DFT results

[r2SCAN] Ti2Mn2GaC3 (P63/mmc), (10-11) facet: surface energy per unit area = 1.99 J m⁻²
[HSE06] corundum-type Ti2O3: calculated smallest direct gap = 0.51 eV
[r²SCAN+rVV10] CuTiSbS4 (Pmn21): E_form = -0.82 eV atom⁻¹
[r²SCAN+rVV10] HfGe4Bi5 (Pm): average volume per atom = 27.8 Å³ per atom
[r²SCAN+rVV10] HfO(NO3)2 (Pbcn): density = 4.50 g/cm^3, signed distance to the hull of all other phases (positive above) = 31 meV atom⁻¹, atomisation energy per atom = 4.92 eV atom⁻¹
[r²SCAN+rVV10] BiSbF (P21/c): E_form = -1.14 eV atom⁻¹
[r2SCAN] AcCuO3 (Pm-3m): ΔE for O2 release = 2.85 eV per molecule, mass loss as O2 in the first decomposition step = 2.4 %
[PBEsol+DMFT at 600 K with a fixed double counting] Co4Ni (P21/m): relative DMFT spectral weight of the magnetic ions at the poorer gap edge (taken as 0 for no gap or a gap set by a wide band) = 0.00 %
[G₀W₀@HSE06 with spin-orbit coupling] BaSnGe (P-3m1), start: HSE06: energy margin of the topological classification (G0W0) = 0.83 eV
[r2SCAN] Cr3In (Immm): E_form = 0.14 eV atom⁻¹
[G₀W₀@r²SCAN (with r²SCAN's spin-orbit coupling added)] SiNBr (Pbca): calculated direct bandgap E_g,dir (G0W0 with SOC) = 6.92 eV, smallest vertical gap minus band gap by single-shot GW including spin-orbit effects = 0.00 eV
[r²SCAN+U] MnCrOF2 (P-1): calculated band gap E_g = 1.08 eV
[r2SCAN] FeNi2Zn (Fm-3m): E_form = -0.13 eV atom⁻¹
[r2SCAN] MnInO3 (R3m): density = 6.27 g/cm^3, signed distance to the hull of all other phases (positive above) = 24 meV atom⁻¹, atomisation energy per atom = 4.78 eV atom⁻¹
[r2SCAN] NaLaTaMoO6 (P21): total magnetic moment per atom = 0.00 μB/atom
[r²SCAN+rVV10] TeSO (P-1), no spin: density = 4.56 g/cm^3, atomisation energy per atom = 3.36 eV atom⁻¹